{"formula": "ordered GeTe0.25S0.75", "sg": "Pm-3m, no. 221", "xc": "hybrid DFT (HSE06)", "remark": "doubtful: it includes the strain energy of another functional's geometry", "energy of mixing ΔE_mix (reference states: GeS and GeTe, both in space group Fm-3m) [meV atom⁻¹]": 98.58}
{"formula": "ordered GeTe0.5S0.5", "sg": "P4/mmm, no. 123", "xc": "DFT-PBEsol", "remark": "doubtful: the cell and its end members may not have kept one structure", "energy of mixing ΔE_mix (reference states: GeS and GeTe, both in space group Fm-3m) [meV atom⁻¹]": 108.1}